formula	symmetry	case	method	theoretical band gap E_g [eV]
D1a Ni4W	-	+1.2% [110] uniaxial strain	MS-PBEl	0.00
C4CaN4PbS4	C2, monoclinic	-	HSE06	3.78